First-principles data

crystal, case, method, remark, result
the gas-phase oxidative addition Ru(CH3)Cp(CO) + SiH2Cl2 → RuH(SiHCl2)(CH3)Cp(CO), -, PW6B95-D3(BJ)//ωB97X-D3(BJ), the same calculation in ωB97M-V missed its lab check on transition metals' reaction enthalpies; the bond is only partly broken in the product, enthalpy of reaction at 298 K -170.9 kJ mol⁻¹
bare Mo(110) surface, "reaction Mo(cht)(CO)3 → Mo(cht)(CO)2* + CO* (Mo(cht)(CO)3 = tricarbonyl(cycloheptatriene)molybdenum) at a full inhibitor layer of 3-hexyne (bound by hexyne → C6H9* + ½ H2; 3.3 per nm²), 1.54 nm² supercell, gas pressure 10 Pa", transition-state theory on r²SCAN+rVV10, not checked against measurements; a spectator ligand has slipped on or left its metal; an unconfirmed saddle; with estimated vibrations, "Arrhenius parameter Ea for the rate constant from the adsorbed state at 250 °C 2.02 eV; log10 of the first-order pre-exponential factor for reaction of the adsorbed species in s⁻¹ at 250 °C 9.7; lg(k/s⁻¹) for the reaction starting from the adsorbed state, 250 °C -9.7; decadic logarithm of the reverse reaction rate constant, k in s⁻¹, at 250 °C -6.1; log10 of the fraction of impinging molecules that react at 250 °C -22.1"
"amorphous Si2N2O with surface coverages of 1.7 nm⁻² for NH2, 3.4 nm⁻² for OH and 3.4 nm⁻² for NH", "reaction O-H* + HfCl4 → O-HfCl3* + HCl at a full inhibitor layer of (dimethylamino)trimethylsilane (bound by SiMe3(NMe2) + H* → SiC3H9* + C2H7N; 2.5 per nm²), less one molecule per cell,, 1.18 nm² surface unit cell", rev-vdW-DF2//r²SCAN+rVV10, not checked against measurements; its edge-sharing tetrahedra may be unusually reactive; one patch of a glass that a learned potential made; the slab has a lower form, reaction energy from the separated reactants to the adsorbed products -0.31 eV; energy of the separated products relative to the separated reactants -0.19 eV
"slab model of the orthorhombic Pca21 Hf0.5Zr0.5O2 (100) surface (free-standing, 4 cation layers)", "in-plane cell relaxed, areas from the as-cut cell, no adsorbates, polar axis along [001], Hf and Zr on alternating planes, faces identified by the as-cut polarization", r²SCAN+rVV10, "not checked against measurements; the film left that phase as it relaxed, and what it became depends on the search", lower principal in-plane strain from the bulk's lattice (positive if tensile) -6.71 %; higher principal in-plane strain from the bulk's lattice (positive if tensile) 7.89 %; energy gained by relaxing the in-plane lattice 195.0 meV per cation
single Mo atom on freestanding 1T-PtS2 monolayer with one S vacancy in the top S layer, -, r²SCAN+rVV10, this method missed its lab check, "transition-state energy relative to the isolated atom, for passage through the sheet -2.01 eV; transition-state energy for passing through the sheet, relative to bulk Mo 3.98 eV; energy change from an adatom on the pristine sheet to the transition state for crossing the sheet -0.09 eV"
Si(111):H with one H on every atop site, "band of the Mo-Cl stretch of Cl bonded to Mo (mixed with the skeletal bend at Mo bonded to Cl, two O and Si; one mode per cell) at the reacting site after the step Si-H* + MoO2Cl2 → Si-MoO2Cl* + HCl, 1.2 nm² supercell", rev-vdW-DF2, the product may have lower forms, average bond length for the stretching mode 2.262 Å
low-density amorphous structure of InGaZnO4 at 5.24 grams per cubic centimetre, "Ga atom (bonded to 4 O; 3.11 Å from the defect) at an O vacancy (charge 0; the missing O was bonded to 2 In and 1 Zn; nearest metals In at 1.8 Å, Zn at 2.1 Å, In at 2.5 Å, Ga at 3.1 Å and Ga at 3.6 Å)", HSE06 on r²SCAN geometries, such values missed their lab check; a learned potential made the glass, ⁷¹Ga quadrupolar coupling constant C_Q 16.4 MHz
the reaction CH3C(CH2)C(CH3)CHO* → CH3C(CH)C(CH3)CHO* + H* on Ru(10-15), -, rev-vdW-DF2, not checked against measurements, reaction energy for separately adsorbed reactants and products 0.23 eV